{"compound": "ordered Zr0.5Ti0.5Si2", "space_group": "Amm2", "system": "As(Si) (site 4 of 4), sublattice concentration 1/20", "method": "DFT (LDA)", "density of states within about 0.4 eV of the Fermi level [states/eV per atom]": 0.322}
{"compound": "Zr2CSn MAX phase", "system": "Cl(C), sublattice concentration 1/8", "method": "DFT-r2SCAN", "density of states within about 0.4 eV of the Fermi level [states/eV per atom]": 0.354}
{"compound": "HfTa2Ge6", "space_group": "C222", "system": "neutral Vac(Ta), 36 atoms/cell", "method": "LAK", "density of states within about 0.4 eV of the Fermi level [states/eV per atom]": 0.276}
{"compound": "D022 TiAl3", "space_group": "I4/mmm", "system": "Ge(Al) (site 2 of 2), sublattice concentration 1/27", "method": "SCAN", "density of states within about 0.4 eV of the Fermi level [states/eV per atom]": 0.393}
{"compound": "V2NbC3", "space_group": "P-3m1", "method": "DFT-r2SCAN", "density of states within about 0.4 eV of the Fermi level [states/eV per atom]": 0.500}
{"compound": "C15 ZrMo2", "space_group": "Fd-3m", "system": "neutral Mo vacancy, 24-atom cell", "method": "DFT (LDA)", "density of states within about 0.4 eV of the Fermi level [states/eV per atom]": 0.876}
{"compound": "Zr3VC4", "space_group": "Pm-3m", "system": "Ta substituting for V, 1 in 4", "method": "DFT-PBEsol", "density of states within about 0.4 eV of the Fermi level [states/eV per atom]": 0.345}
{"compound": "SnSi2Ge3", "space_group": "P3m1", "method": "DFT-r2SCAN", "density of states within about 0.4 eV of the Fermi level [states/eV per atom]": 0.054}